Calculated properties

Formula & System & Functional & Remark & Result \\
\hline
polar Pca2₁ phase of HfO$_2$ with 6.25 cat.% Al and 6.25 cat.% V & no applied stress, random alloy modelled by one Hf$_{28}$Al$_2$V$_2$O$_{64}$ SQS, single-domain, axis convention: 1 the longest axis, 3 parallel to P on the fluorite-referenced branch & hybrid DFT (HSE06) & not checked against measurements; the polar phase is strongly distorted; uncertain, as one strain is very soft & piezo coefficient d33 -12.0 pm/V; piezo coefficient d31 -38.0 pm/V; piezo coefficient d32 5.3 pm/V; piezo coefficient d15 -50.8 pm/V; piezo coefficient d24 8.6 pm/V \\
Pca2₁ ZrO$_2$ with 6.25% Sr on cation sites, compensated by vacancies on 3.12% of O sites & no applied stress, random alloy modelled by one Zr$_{30}$Sr$_2$O$_{62}$ SQS, single-domain, axis convention: 1 the longest axis, 3 parallel to P on the fluorite-referenced branch & r2SCAN+rVV10 & not checked against measurements & piezo coefficient d33 -2.8 pm/V; piezo coefficient d31 -0.7 pm/V; piezo coefficient d32 -5.1 pm/V; piezo coefficient d15 -4.1 pm/V; piezo coefficient d24 6.9 pm/V; d$_{33}$,f of a substrate-clamped film along the c axis -4.72 pm/V \\
Mg/Ta co-substituted wurtzite AlN with cation-site fractions of 33.3% Mg and 16.7% Ta & fully relaxed, single Al$_{24}$Mg$_{16}$Ta$_8$N$_{48}$ SQS, single domain & r2SCAN+rVV10 & this method missed its lab check; uncertain, as one strain is very soft; functionals disagree widely & piezo coefficient d33 42.5 pm/V \\
polar Pca2₁ phase of ZrO$_2$ with 3.12 cat.% Ca and 6.25 cat.% Nb & no applied stress, random alloy modelled by one Zr$_{29}$Nb$_2$CaO$_{64}$ SQS, single-domain, axis convention: 1 the longest axis, 3 parallel to P on the fluorite-referenced branch & DFT (r2SCAN) & not checked against measurements & piezo coefficient d33 -1.8 pm/V; piezo coefficient d31 -5.0 pm/V; piezo coefficient d32 -3.1 pm/V; piezo coefficient d15 -3.9 pm/V; piezo coefficient d24 9.7 pm/V; d$_{33}$,f of a substrate-clamped film along the c axis -4.06 pm/V \\
Pca2₁ Hf$_{0.5}$Zr$_{0.5}$O$_2$ with 3.12% Cd on cation sites, compensated by vacancies on 1.56% of O sites & no applied stress, random alloy modelled by one Zr$_{16}$Hf$_{15}$CdO$_{63}$ SQS, single-domain, axis convention: 1 the longest axis, 3 parallel to P on the fluorite-referenced branch & r2SCAN+rVV10 & not checked against measurements & piezo coefficient d33 -2.0 pm/V; piezo coefficient d31 -1.8 pm/V; piezo coefficient d32 -2.8 pm/V; piezo coefficient d15 -2.0 pm/V; piezo coefficient d24 7.5 pm/V; d$_{33}$,f of a substrate-clamped film along the c axis -3.51 pm/V \\
wurtzite GaN with Mg on 25% of the cation sites and Si on 25% of the cation sites & stress-free, one quasi-random Ga24Mg12Si12N48 cell, single domain & hybrid DFT (HSE06) & the same calculation in r2SCAN+rVV10 missed its lab check & piezo coefficient d33 4.1 pm/V; piezo coefficient d31 -1.8 pm/V; piezo coefficient d15 -2.7 pm/V; d$_{33}$,f of a substrate-clamped film along the c axis 3.08 pm/V \\
wurtzite-type AlN with boron on 16.7% of the cation sites, segregated to every second (0001) plane & single-domain configuration, supercell of Al$_{40}$B$_8$N$_{48}$, σ$_{ij}$ = 0 for all components & DFT (LDA) & the same calculation in r2SCAN+rVV10 missed its lab check & piezo coefficient d33 5.5 pm/V; piezo coefficient d31 -2.2 pm/V; piezo coefficient d15 -2.4 pm/V; d$_{33}$,f of a substrate-clamped film along the c axis 4.24 pm/V \\
polar orthorhombic HfO$_2$ (space group 29) with a cation-site Ce fraction of 12.5% & no applied stress, random alloy modelled by one Hf$_{28}$Ce$_4$O$_{64}$ SQS, single-domain, axis convention: 1 the longest axis, 3 parallel to P on the fluorite-referenced branch & r2SCAN+rVV10 & not checked against measurements & piezo coefficient d33 -2.8 pm/V; piezo coefficient d31 -2.4 pm/V; piezo coefficient d32 -1.6 pm/V; piezo coefficient d15 -2.0 pm/V; piezo coefficient d24 7.1 pm/V; d$_{33}$,f of a substrate-clamped film along the c axis -4.07 pm/V \\
polar orthorhombic (Pca21) HfO2 with Pb on 6.25% of the cation sites and compensating vacancies on 3.12% of the O sites & stress-free, one quasi-random Hf30Pb2O62 cell, single domain, axis 1 the long one and 3 along the polarization as counted from fluorite & DFT (r2SCAN) & not checked against measurements & piezo coefficient d33 -1.2 pm/V; piezo coefficient d31 -4.2 pm/V; piezo coefficient d32 -2.7 pm/V; piezo coefficient d15 -3.9 pm/V; piezo coefficient d24 5.9 pm/V; d$_{33}$,f of a substrate-clamped film along the c axis -3.23 pm/V \\
polar orthorhombic (Pca21) HfO2 with Sc on 12.5% of the cation sites and compensating vacancies on 3.12% of the O sites & stress-free, one quasi-random Hf28Sc4O62 cell, single domain, axis 1 the long one and 3 along the polarization as counted from fluorite & DFT (PBEsol) & not checked against measurements & piezo coefficient d33 -1.5 pm/V; piezo coefficient d31 -1.2 pm/V; piezo coefficient d32 -1.6 pm/V; piezo coefficient d15 -0.9 pm/V; piezo coefficient d24 8.1 pm/V; d$_{33}$,f of a substrate-clamped film along the c axis -2.37 pm/V \\
hexagonal wurtzite AlN with a cation-site Mg fraction of 8.33% and an anion-site O fraction of 8.33% & fully relaxed, single Al$_{44}$Mg$_4$N$_{44}$O$_4$ SQS, single domain & DFT (LDA) & the same calculation in r2SCAN+rVV10 missed its lab check & piezo coefficient d33 7.2 pm/V; piezo coefficient d31 -3.0 pm/V; piezo coefficient d15 -3.5 pm/V; d$_{33}$,f of a substrate-clamped film along the c axis 5.19 pm/V \\
yttrium-doped wurtzite ZnO (8.33% of the cation sites) with 4.17% compensating cation vacancies & fully relaxed, single Zn$_{42}$Y$_4$O$_{48}$ SQS, single domain & DFT (LDA) & the same calculation in r2SCAN+rVV10 missed its lab check; uncertain, as one strain is very soft; functionals disagree widely & piezo coefficient d33 14.0 pm/V \\
polar Pca2₁ phase of Hf$_{0.5}$Zr$_{0.5}$O$_2$ with 12.5 cat.% Ga and 12.5 cat.% Ta & no applied stress, random alloy modelled by one Hf$_{12}$Zr$_{12}$Ga$_4$Ta$_4$O$_{64}$ SQS, single-domain, axis convention: 1 the longest axis, 3 parallel to P on the fluorite-referenced branch & DFT (r2SCAN) & not checked against measurements; the polar phase is strongly distorted; uncertain, as one strain is very soft; functionals disagree widely & piezo coefficient d33 -6.2 pm/V \\
w-GaN:La with La at 41.7% of cation sites & fully relaxed, single Ga$_{28}$La$_{20}$N$_{48}$ SQS, single domain & r2SCAN+rVV10 & this method missed its lab check; uncertain, as one strain is very soft & piezo coefficient d33 18.4 pm/V; piezo coefficient d31 -11.1 pm/V; piezo coefficient d15 -29.1 pm/V \\
Pca2_1 Hf$_{0.5}$Zr$_{0.5}$O$_2$:Ge with 6.25% Ge on the cation sublattice and 1.56% uncompensated O vacancies on the O sublattice & no applied stress, random alloy modelled by one Hf$_{15}$Zr$_{15}$Ge$_2$O$_{63}$ SQS, single-domain, axis convention: 1 the longest axis, 3 parallel to P on the fluorite-referenced branch & DFT (LDA) & not checked against measurements & piezo coefficient d33 -3.5 pm/V; piezo coefficient d31 -1.4 pm/V; piezo coefficient d32 -2.4 pm/V; piezo coefficient d15 -6.3 pm/V; piezo coefficient d24 12.9 pm/V; d$_{33}$,f of a substrate-clamped film along the c axis -4.75 pm/V \\
w-Al$_{0.75}$Sc$_{0.25}$N:Lu with Lu at 4.17% of cation sites & fully relaxed, single Al$_{34}$Sc$_{12}$Lu$_2$N$_{48}$ SQS, single domain & hybrid DFT (HSE06) & the same calculation in r2SCAN+rVV10 missed its lab check & piezo coefficient d33 16.3 pm/V; piezo coefficient d31 -6.1 pm/V; piezo coefficient d15 -2.6 pm/V; d$_{33}$,f of a substrate-clamped film along the c axis 9.66 pm/V \\